Simulation summary

formula  space group  system  method  result
HfZrS4  P21/m  -  HSE06  computed max. energy gap near E_F 1.751 eV; computed energy gap between occupied and unoccupied states 1.751 eV
Mg2AsI  P3m1  neutral As-site vacancy (V_As), 36-atom cell  PBEsol  mean radial displacement of the defect's first coordination shell (positive outward) -0.074 Å; maximum host-atom displacement Δr_max 0.423 Å
LuScTa2O8  C2  neutral Ta-site vacancy (V_Ta) (site 2 of 2), 24-atom cell, from the pure elements  PBE  formation enthalpy 16.59 eV
MgZnO2  P3m1  neutral Zn-site vacancy (V_Zn), 36-atom cell  PBEsol  mean radial displacement of the defect's first coordination shell (positive outward) 0.238 Å; maximum host-atom displacement Δr_max 0.321 Å
SnGeSeTe  Cm  -  PET-OMat-S (machine-learned potential)  frequency of the lowest Γ-point optical mode (negative values denote imaginary frequencies) 37.31 1/cm
InSe (indium(II) selenide)  R3m  nanosheet, 2 layers  LDA  E_vac − E_VBM 5.75 eV
2H-SnS2  P-3m1  -  SevenNet-0+D3(BJ) (machine-learned potential)  V/N 22.7 A^3/atom
Ga3AlP3As  R3m  (11-20)-oriented surface, 5.8 Å film  SCAN  E_vac − E_VBM 5.58 eV
NaMo3S3  P63/m  (0001)-oriented surface, 8.9 Å film  PBE  nearest-neighbor distance averaged over all atoms 2.544 Å; slab thickness d between the centres of the outermost atoms 6.702 Å; minimum nearest-neighbour distance 2.455 Å
In2GaAlO6  P-6m2  neutral In-site vacancy (V_In), 30-atom cell  PBEsol  total spin magnetic moment of the cell 3.001 μ_B; largest local spin magnetic moment μ_spin 0.299 μ_B
Hf3Si3P8  Imm2  -  LDA  density of electronic states g(E) within roughly 0.4 eV on either side of the Fermi level 0.343 states/eV per atom
Cs3BrI2  Cmmm  (100) surface, 12.6 Å film  PBE0@PBE  CBM depth below vacuum 0.84 eV
TiHfCN  R-3m  B substituting for C, 25% B  PBE  density of electronic states g(E) within roughly 0.4 eV on either side of the Fermi level 0.363 states/eV per atom
CdMgZn4O6  R3  -  PBEsol  ΔE_f -1.60 eV per atom
LiOH  P4/nmm  Pb substituting for Li, under -1% of biaxial strain in the (001) plane, 1 in 8  PBE+D3(BJ)  substitution energy E_sub 6.35 eV
HfZr3Nb4N8  P-6m2  -  PET-MAD-S 1.6 (machine-learned potential)  θ_D from the mean sound velocity 663.7 K